First-principles data

NbWTe4 (space group P-6m2), Sb replacing Nb (Sb(Nb)), 1 of 4 replaced / DFT (LDA) (remark: doubtful: it includes the strain energy of another functional's geometry) / substitution energy 2.6 eV
Ga2BAs3 (space group P3m1), (11-20) surface, 7.7 Å film / DFT-PBEsol / electron affinity 4.3 eV
TiAg3 (space group Pm-3m) / DFT (LDA) / calculated band gap 0.0 eV
NiGaS2Br2 (space group Pmm2), two-dimensional (2D) nanosheet, number of layers: 1 / DFT-HSE06 / calculated band gap 0.0 eV
RuNiAl2, (110) film, about 10 Å thick, with Si for the outermost Al / DFT-PBEsol / density of states within about 0.2 eV of the Fermi level 0.293 states/eV per atom
demicheleite-(I) (BiSI) (space group Pnma), (010) surface, 4.2 Å film / DFT-PBEsol / surface energy 0.2 J/m2
rock-salt SrO (space group Fm-3m), (110) surface, 7.2 Å film / DFT (LDA) / calculated smallest direct gap 1.983 eV; vs experiment: bulk SrO (NaCl structure, Fm-3m): smallest direct gap 5.79 eV (2 K, at X)
SnGeO4 (space group P-421m) / AM05 / calculated smallest direct gap 0.726 eV